Calculated properties

Within DFT-r2SCAN, Gd2IrO5 (P4/ncc) (remark: the magnetic order is undecided) is found to have a largest atomic moment of 6.84 μB, a magnetisation of 0.00 T, a size of the spin polarisation at Fermi level of 0.00 % and a lead of parallel spins over the best other order of -7.8 meV per magnetic atom.
Within r²SCAN+U, MnFeP2O8 (Pmc21) is found to have a formation energy of -2.26 eV/atom.
NbMgLaCaO6 (P21) was studied in r²SCAN+U, where its volume equals 12.3 Å³/atom.
Ti2ZrO5 (P21/c) was studied in r²SCAN+U, where its volume equals 11.2 Å³/atom.
InCoLaO5 (Pnma) was studied in r²SCAN+U, where its volume equals 13.5 Å³/atom.
NbLa2Ba2As5 (I4/mmm) was studied in DFT-r2SCAN, where its theoretical band gap equals 0.00 eV.
Within DFT-r2SCAN, AgCrZr2 (P4/nmm) is found to have a magnetic moment of 0.00 μB/atom.
Within DFT-HSE06, SnCa2S4 (P-4) (wavelength: 589) is found to have a refractive index at 589 nm on HSE06's bands of 2.19 and a birefringence at 589 nm on HSE06's bands of 0.128.
TiTaO4 (I41md) was studied in r²SCAN+U, where its bulk modulus equals 225 GPa.
ZnFe8Nb3 (P3m1) was studied in DFT-r2SCAN, where its density equals 8.29 g/cm³, its energy above competing phases equals 56 meV/atom, its cohesive energy equals 4.83 eV/atom and its states at Fermi level equals 0.66 per eV per atom.
Within r²SCAN+U, NiReO4 (I41md) is found to have a magnetic moment of 0.17 μB/atom.
Within r²SCAN+rVV10, Y2FeS5 (P21/c) is found to have a theoretical least direct gap of 0.59 eV.